{"compound": "cubic CoNi3Si8", "space_group": "Pm-3m", "system": "spin-orbit: if heavy", "method": "r2SCAN", "lowest principal value of ρe-ph at room temperature from r2SCAN with any correction for spin-orbit interaction [μΩ·cm]": 7.87, "ratio of worst-direction to best-direction resistivity in r2SCAN, after any SOC correction": 1.00, "phonon-limited resistivity at 77 K from the Ziman formula (r2SCAN, including any spin-orbit correction) [μΩ·cm]": 0.75, "phonon-limited TCR at room temperature (r2SCAN, including any SOC correction) [% per K]": 0.417, "τ_Drude(300 K) [fs]": 27.5, "r2SCAN plasma frequency [eV]": 4.76}
{"compound": "Sc2AlB6", "space_group": "P6/mmm", "system": "spin-orbit: if heavy", "method": "r2SCAN", "lowest principal value of ρe-ph at room temperature from r2SCAN with any correction for spin-orbit interaction [μΩ·cm]": 8.91, "ratio of worst-direction to best-direction resistivity in r2SCAN, after any SOC correction": 2.23, "phonon-limited resistivity at 77 K from the Ziman formula (r2SCAN, including any spin-orbit correction) [μΩ·cm]": 0.40, "phonon-limited (1/ρ)(dρ/dT) at room temperature [% per K]": 0.559, "electron transport relaxation time τtr at room temperature (Drude model, r2SCAN, incl. any SOC correction) [fs]": 16.7, "ħω_p (r2SCAN, incl. any SOC correction) [eV]": 4.55}
{"compound": "rhombohedral Mg2N", "space_group": "R-3m", "system": "spin-orbit: if heavy", "method": "r2SCAN", "lowest principal value of ρe-ph at room temperature from r2SCAN with any correction for spin-orbit interaction [μΩ·cm]": 21.87, "ratio of worst-direction to best-direction resistivity in r2SCAN, after any SOC correction": 1.38, "phonon-limited resistivity at 77 K from the Ziman formula (r2SCAN, including any spin-orbit correction) [μΩ·cm]": 2.60, "phonon-limited TCR at room temperature (r2SCAN, including any SOC correction) [% per K]": 0.404, "electron transport relaxation time τtr at room temperature (Drude model, r2SCAN, incl. any SOC correction) [fs]": 11.0, "ħω_p (r2SCAN, incl. any SOC correction) [eV]": 4.29}
{"compound": "rhombohedral Ti2B2C", "space_group": "R-3m", "system": "spin-orbit: if heavy", "method": "r2SCAN", "lowest principal value of ρe-ph at room temperature from r2SCAN with any correction for spin-orbit interaction [μΩ·cm]": 6.40, "ratio of worst-direction to best-direction resistivity in r2SCAN, after any SOC correction": 1.05, "phonon-limited resistivity at 77 K from the Ziman formula (r2SCAN, including any spin-orbit correction) [μΩ·cm]": 0.17, "phonon-limited TCR at room temperature (r2SCAN, including any SOC correction) [% per K]": 0.564, "electron transport relaxation time τtr at room temperature (Drude model, r2SCAN, incl. any SOC correction) [fs]": 51.2, "ħω_p (r2SCAN, incl. any SOC correction) [eV]": 3.80}
{"compound": "Y2BeSi3", "space_group": "P6/mmm", "system": "spin-orbit: if heavy", "method": "r2SCAN", "lowest principal value of ρe-ph at room temperature from r2SCAN with any correction for spin-orbit interaction [μΩ·cm]": 20.12, "ratio of worst-direction to best-direction resistivity in r2SCAN, after any SOC correction": 1.84, "phonon-limited resistivity at 77 K from the Ziman formula (r2SCAN, including any spin-orbit correction) [μΩ·cm]": 2.45, "phonon-limited TCR at room temperature (r2SCAN, including any SOC correction) [% per K]": 0.413, "electron transport relaxation time τtr at room temperature (Drude model, r2SCAN, incl. any SOC correction) [fs]": 17.0, "ħω_p (r2SCAN, incl. any SOC correction) [eV]": 3.48}
{"compound": "In3Se4", "space_group": "R-3m", "system": "spin-orbit: if heavy", "method": "r2SCAN", "lowest principal value of ρe-ph at room temperature from r2SCAN with any correction for spin-orbit interaction [μΩ·cm]": 70.21, "ratio of worst-direction to best-direction resistivity in r2SCAN, after any SOC correction": 7.51, "phonon-limited resistivity at 77 K from the Ziman formula (r2SCAN, including any spin-orbit correction) [μΩ·cm]": 22.45, "phonon-limited TCR at room temperature (r2SCAN, including any SOC correction) [% per K]": 0.340, "τ_Drude(300 K) [fs]": 4.5, "r2SCAN plasma frequency [eV]": 3.31}
{"compound": "Mg2ZrAlB8", "space_group": "P6/mmm", "system": "spin-orbit: if heavy", "method": "r2SCAN", "lowest principal value of ρe-ph at room temperature from r2SCAN with any correction for spin-orbit interaction [μΩ·cm]": 5.69, "ratio of worst-direction to best-direction resistivity in r2SCAN, after any SOC correction": 4.16, "phonon-limited resistivity at 77 K from the Ziman formula (r2SCAN, including any spin-orbit correction) [μΩ·cm]": 0.23, "phonon-limited TCR at room temperature (r2SCAN, including any SOC correction) [% per K]": 0.602, "electron transport relaxation time τtr at room temperature (Drude model, r2SCAN, incl. any SOC correction) [fs]": 27.4, "ħω_p (r2SCAN, incl. any SOC correction) [eV]": 4.84}
{"compound": "cubic Y4AlS3", "space_group": "Pm-3m", "system": "spin-orbit: if heavy", "method": "r2SCAN", "lowest principal value of ρe-ph at room temperature from r2SCAN with any correction for spin-orbit interaction [μΩ·cm]": 21.14, "ratio of worst-direction to best-direction resistivity in r2SCAN, after any SOC correction": 1.00, "phonon-limited resistivity at 77 K from the Ziman formula (r2SCAN, including any spin-orbit correction) [μΩ·cm]": 3.02, "phonon-limited TCR at room temperature (r2SCAN, including any SOC correction) [% per K]": 0.371, "electron transport relaxation time τtr at room temperature (Drude model, r2SCAN, incl. any SOC correction) [fs]": 19.7, "r2SCAN plasma frequency [eV]": 3.43}